First-principles data

HSE predicts that orthorhombic Tm2CaO4 in Pnma, no. 62 has a density of 7.90 g/cm³ and an energy above competing phases of 49 meV/atom.